ωB97M-V//PBE0-D3(BJ) run on gaseous AlMe finished: ground-state spin multiplicity = 1
ωB97M-V//ωB97X-D3(BJ) run on gaseous TiCp⁻, anion of: (cyclopentadienyl)titanium (remark: a ground state's spin is unsure) finished: ground-state spin multiplicity = 3
ωB97M-V//ωB97X-D3(BJ) run on gaseous In(EtCp)Me⁻, rearranged, anion of: (ethylcyclopentadienyl)(methyl)indium finished: ground-state spin multiplicity = 1
ωB97M-V//ωB97X-D3(BJ) run on gaseous Al(OAc)2⁻, rearranged, anion of: bis(acetato)aluminium finished: ground-state spin multiplicity = 1
ωB97M-V//ωB97X-D3(BJ) run on gaseous ZrEtCl2⁺, cation of: dichloro(ethyl)zirconium finished: ground-state spin multiplicity = 1
ωB97M-V//ωB97X-D3(BJ) run on gaseous CF3 finished: ground-state spin multiplicity = 2
ωB97M-V//ωB97X-D3(BJ) run on gaseous BeMe⁻, anion of: methylberyllium finished: ground-state spin multiplicity = 1
ωB97M-V//ωB97X-D3(BJ) run on gaseous GaMe(NH3), name: ammine(methyl)gallium finished: ground-state spin multiplicity = 1
ωB97M-V//ωB97X-D3(BJ) run on gaseous YO⁺, cation of: yttrium monoxide finished: ground-state spin multiplicity = 1
ωB97M-V//ωB97X-D3(BJ) run on gaseous Rh(hfac)(CO)⁺, cation of: carbonyl(hexafluoroacetylacetonato)rhodium finished: ground-state spin multiplicity = 2
ωB97M-V//ωB97X-D3(BJ) run on gaseous CoH⁻, anion of: cobalt monohydride (remark: a ground state's spin is unsure) finished: ground-state spin multiplicity = 4
ωB97M-V//ωB97X-D3(BJ) run on gaseous SF4Cl⁺, cation of: chlorotetrafluorosulfur finished: ground-state spin multiplicity = 1
ωB97M-V//PBE0-D3(BJ) run on gaseous Co2(CO)8 finished: ground-state spin multiplicity = 1
ωB97M-V//PBE0-D3(BJ) run on gaseous SiBr3 finished: ground-state spin multiplicity = 2
ωB97M-V//ωB97X-D3(BJ) run on gaseous SiF2I⁺, cation of: difluoroiodosilyl radical finished: ground-state spin multiplicity = 1
ωB97M-V//PBE0-D3(BJ) run on gaseous Pb(NH2)2 finished: ground-state spin multiplicity = 1
ωB97M-V//ωB97X-D3(BJ) run on gaseous WH3⁻, anion of: tungsten trihydride finished: ground-state spin multiplicity = 5
ωB97M-V//ωB97X-D3(BJ) run on gaseous NiPr2⁺, rearranged, cation of: diisopropylaminyl radical finished: ground-state spin multiplicity = 1
ωB97M-V//ωB97X-D3(BJ) run on gaseous Ru(CH3O)Cl3 (remark: a ground state's spin is unsure) finished: ground-state spin multiplicity = 1
ωB97M-V//ωB97X-D3(BJ) run on gaseous GeEt⁻, anion of: ethylgermanium finished: ground-state spin multiplicity = 3
ωB97M-V//ωB97X-D3(BJ) run on gaseous OsH3, name: osmium trihydride finished: ground-state spin multiplicity = 2
ωB97M-V//ωB97X-D3(BJ) run on gaseous Pt(MeCp)(CH2)(CH3)2 finished: ground-state spin multiplicity = 2
ωB97M-V//ωB97X-D3(BJ) run on gaseous IrO2Br2, name: dibromodioxoiridium finished: ground-state spin multiplicity = 2